Calculated properties

r2SCAN ΔSCF on r2SCAN+rVV10 geometries gives a Cl atom (bonded to Ta) of intact adsorbed TaCl5 on bare Cu(111) slab (coverage 1.14 per nm²) (remark: not checked against measurements) an initial-state part of the Cl 2p3/2 shift (relative to Cl bonded to Ta in gaseous TaCl5, a mean over 5 such atoms, after adding the adsorbate-free surface's work function) of -0.85 eV.